formula & space group & case & functional & remark & surface formation energy [J m-2] \\
\hline
ZrCrSbO₆ & P4₂nm & (210) surface & r2SCAN+U & may be polar & 1.61 \\
InTa₃ & Pm-3n & (210) surface & r2SCAN & - & 2.13 \\
AlRhSi & P2₁/m & (011) surface & r2SCAN & - & 1.18 \\
Ga₄Co₅Mn & R-3m & (0001) surface & r2SCAN & - & 1.62 \\
La2Au & Pnma & (001) surface & r2SCAN & - & 0.83 \\
LiSm2IrO6 & P21/c & (011) surface & r2SCAN & - & 1.14 \\
Pb₇Rh₃ & Im-3m & (111) surface & r2SCAN & - & 0.51 \\
ZnMg₃O₄ & Pm-3m & (100) surface & r2SCAN & - & 1.02 \\
ScGe3 & Cmcm & (151) surface & r2SCAN+rVV10 & - & 1.28 \\
In₇AgRb₂ & P4mm & (102) surface & r2SCAN & - & 0.48 \\
Sr₂PbAs₂O₈ & R-3m & (01-15) surface & r2SCAN & - & 0.67 \\
Zr₃O & R32 & (11-23) surface & r2SCAN & - & 1.91 \\